DFT results

DFT (r2SCAN) run on orthorhombic Al5 As5 In1 N1 (Pmm2, No. 25) finished: volumetric mass density = 4.168 g/cm^3, nearest-neighbor distance averaged over all atoms = 2.358 angstrom, lattice parameter a = 3.887 angstrom, b = 3.976 angstrom, c-axis lattice parameter = 16.46 angstrom, average N-site bond length (4 nearest neighbors) = 2.177 angstrom
rev-vdW-DF2 run on trigonal ordered ZrS0.5Te1.5 (P-3m1, No. 164) finished: volumetric mass density = 5.803 g/cm^3, nearest-neighbor distance averaged over all atoms = 2.769 angstrom, lattice parameter a = 7.686 angstrom, c-axis lattice parameter = 6.681 angstrom, average Zr-site bond length (6 nearest neighbors) = 2.821 angstrom
DFT (r2SCAN) run on cubic Ag7 Ge1 (Fm-3m, No. 225), -0.5% biaxial strain in the (001) plane finished: volumetric mass density = 9.945 g/cm^3, nearest-neighbor distance averaged over all atoms = 2.889 angstrom, minimum first-shell distance around Ge = 2.889 angstrom, longest Ge–X distance (X = first-shell neighbor) = 2.908 angstrom, (001) out-of-plane strain = 0.759 %
DFT (r2SCAN) run on rock-salt cadmium oxide finished: volumetric mass density = 8.088 g/cm^3, nearest-neighbor distance averaged over all atoms = 2.362 angstrom, lattice parameter a = 4.724 angstrom, minimum distance from Cd to any other atom = 2.362 angstrom [experiment: density 8.21 g/cm³ (halite type), a = 4.694 Å (cubic)]
DFT (r2SCAN) run on orthorhombic As4 B1 Ga4 Sb1 (Imm2, No. 44) finished: volumetric mass density = 5.389 g/cm^3, nearest-neighbor distance averaged over all atoms = 2.393 angstrom, lattice parameter a = 3.935 angstrom, b = 3.941 angstrom, c-axis lattice parameter = 28.26 angstrom, average Sb-site bond length (4 nearest neighbors) = 2.459 angstrom
DFT (r2SCAN) run on In5N3Sb2 (R3m) finished: volumetric mass density = 6.685 g/cm^3, nearest-neighbor distance averaged over all atoms = 2.412 angstrom, lattice parameter a = 3.450 angstrom, c-axis lattice parameter = 62.14 angstrom, average Sb-site bond length (4 nearest neighbors) = 3.307 angstrom
DFT-PBEsol run on cubic Li6 W1 (Fm-3m, No. 225) (remark: doubtful: a missing or small moment may come from starting with too little spin, or none) finished: volumetric mass density = 2.932 g/cm^3, nearest-neighbor distance averaged over all atoms = 2.826 angstrom, lattice parameter a = 7.994 angstrom, average Li-site bond length (10 nearest neighbors) = 2.826 angstrom
DFT (r2SCAN) run on tetragonal Hf4 Mn5 Y1 (P4/mmm, No. 123) finished: volumetric mass density = 10.10 g/cm^3, nearest-neighbor distance averaged over all atoms = 2.800 angstrom, lattice parameter a = 3.211 angstrom, c-axis lattice parameter = 17.19 angstrom, first-shell ⟨d⟩ at the Mn site = 2.938 angstrom
DFT (r2SCAN) run on orthorhombic As4 Nb1 Ti4 V1 Zr2 (Amm2, No. 38) finished: volumetric mass density = 6.689 g/cm^3, nearest-neighbor distance averaged over all atoms = 2.685 angstrom, lattice parameter a = 5.323 angstrom, b = 5.310 angstrom, c-axis lattice parameter = 14.36 angstrom, average V-site bond length (5 nearest neighbors) = 2.728 angstrom
DFT (r2SCAN) run on rhombohedral ordered Sn3.5Si2.5C (R3m, No. 160) finished: volumetric mass density = 4.940 g/cm^3, nearest-neighbor distance averaged over all atoms = 2.353 angstrom, lattice parameter a = 4.047 angstrom, c-axis lattice parameter = 70.76 angstrom, average C-site bond length (4 nearest neighbors) = 2.327 angstrom
DFT (r2SCAN) run on Ba2LaAcO4Cl2 (Amm2) finished: volumetric mass density = 5.453 g/cm^3, nearest-neighbor distance averaged over all atoms = 2.622 angstrom, lattice parameter a = 5.937 angstrom, b = 5.937 angstrom, c-axis lattice parameter = 13.40 angstrom, average Cl-site bond length (22 nearest neighbors) = 3.942 angstrom
DFT (r2SCAN) run on monoclinic Hg3 I3 P1 (Pm, No. 6) finished: volumetric mass density = 6.592 g/cm^3, nearest-neighbor distance averaged over all atoms = 2.642 angstrom, lattice parameter a = 7.478 angstrom, b = 4.542 angstrom, c-axis lattice parameter = 7.524 angstrom, cell angle beta (conventional cell) = 92.66 °
DFT (r2SCAN) run on orthorhombic ordered Cu2MgSi0.5Ge0.5S4 (Amm2, No. 38) finished: volumetric mass density = 3.628 g/cm^3, nearest-neighbor distance averaged over all atoms = 2.247 angstrom, lattice parameter a = 7.644 angstrom, b = 7.648 angstrom, c-axis lattice parameter = 10.33 angstrom, average Mg-site bond length (4 nearest neighbors) = 2.456 angstrom
hybrid DFT (HSE06) run on rhombohedral Mg5 Pb1 S1 Se5 (R3, No. 146) finished: volumetric mass density = 3.828 g/cm^3, nearest-neighbor distance averaged over all atoms = 2.569 angstrom, lattice parameter a = 7.505 angstrom, c-axis lattice parameter = 20.16 angstrom, average Pb-site bond length (4 nearest neighbors) = 2.914 angstrom
DFT-PBEsol run on Cu4AgAl (C2/m) finished: volumetric mass density = 8.465 g/cm^3, nearest-neighbor distance averaged over all atoms = 2.563 angstrom, lattice parameter a = 8.403 angstrom, b = 3.631 angstrom, c-axis lattice parameter = 5.309 angstrom, cell angle beta (conventional cell) = 109.6 °
DFT (r2SCAN) run on orthorhombic Au12 In3 Sb1 (Fmm2, No. 42) finished: volumetric mass density = 15.68 g/cm^3, nearest-neighbor distance averaged over all atoms = 2.896 angstrom, lattice parameter a = 9.495 angstrom, b = 12.34 angstrom, c-axis lattice parameter = 10.23 angstrom, average In-site bond length (12 nearest neighbors) = 2.971 angstrom